{"formula": "rhombohedral CaGeO3", "sg": "R-3c, rhombohedral", "xc": "r2SCAN", "density [g/cm³]": 5.15, "energy above competing phases [meV/atom]": 74, "cohesive energy [eV/atom]": 5.36, "experimental value": "CaGeO3 (perovskite, Pnma): density 5.17 g/cm³"}
{"formula": "triclinic MoMg2O5", "sg": "P-1, triclinic", "xc": "r2SCAN", "calculated band gap [eV]": 2.77}
{"formula": "monoclinic PtCaBaAs2", "sg": "C2/m, monoclinic", "xc": "r2SCAN", "formation energy [eV/atom]": -1.14}
{"formula": "triclinic Cs15BiP4O16Se4", "sg": "P1, triclinic", "xc": "r2SCAN", "density [g/cm³]": 4.29, "energy above competing phases [meV/atom]": 55, "cohesive energy [eV/atom]": 4.06}
{"formula": "trigonal Be2Rh3As", "sg": "P-3m1, trigonal", "xc": "r2SCAN", "magnetic moment [μB/atom]": 0.00}
{"formula": "rhombohedral Nb3MnSe8", "sg": "R3m, rhombohedral", "xc": "r2SCAN+rVV10", "density [g/cm³]": 6.12, "energy above competing phases [meV/atom]": 51, "cohesive energy [eV/atom]": 4.66}
{"formula": "hexagonal Ru3TiB2", "sg": "P-62m, hexagonal", "xc": "r2SCAN", "volume [Å³/atom]": 11.3}
{"formula": "tetragonal Nb4CaO6", "sg": "P4/mmm, tetragonal", "xc": "r2SCAN", "formation energy [eV/atom]": -2.58}
{"formula": "Ir3O5", "sg": "C2/c", "xc": "r2SCAN", "remark": "the magnetic order is undecided", "magnetic moment [μB/atom]": 0.06}
{"formula": "monoclinic Mn12Nb2Ti3Lu", "sg": "Cm, monoclinic", "xc": "r2SCAN", "remark": "the magnetic order is undecided", "magnetic moment [μB/atom]": 0.07}
{"formula": "orthorhombic Ta3TiC", "sg": "Pmn2_1, orthorhombic", "xc": "r2SCAN", "volume [Å³/atom]": 15.4}
{"formula": "pseudocubic Si3P4", "sg": "P-43m", "xc": "r2SCAN+rVV10", "magnetic moment [μB/atom]": 0.00}